r2SCAN+rVV10 run on interfacial Co in the Rh(111)/two-layer graphene coincidence supercell, area per solute 0.81 nm², commensurate at 13:16 surface cells, twist angle of 13.9°, in-plane strains of -1.6% and -1.6% in the graphene (remark: not checked against measurements; an idealized interface, with no sites tried inside the graphene; the host has moments that may be an artifact) finished: free-surface segregation energy in rhodium, solute on the Rh fracture surface, referenced to a bulk substitutional site (negative if bound) = -0.27 eV